According to GLLB-SC, O8ScTa2Y (space group P2) (biaxially strained by -1.6% in the (001) plane) has a hole mass (harmonic mean over directions) of 2.678 m_e.
At the DFT (PBE) level, AlGaO3 (space group R3c) (biaxially strained by +0.8% in the (0001) plane) shows a hole mass (harmonic mean over directions) of 1.592 m_e, an energy relative to the unstrained cell of 1.644 meV/atom and a mean in-plane stress, positive in tension of 3.817 GPa.
According to PET-MAD-S 1.6 (machine-learned potential), HfNbO4 (space group P-4m2) (+2% (001) biaxial strain, out-of-plane dimension fixed) has an energy relative to the unstrained cell of 16.30 meV/atom and a mean in-plane stress, positive in tension of 11.77 GPa.
According to GW (G0W0@PBE), Al2As2GaP (space group P3m1) (biaxially strained by +1.5% in the (0001) plane) has a computed band gap of 1.50 eV.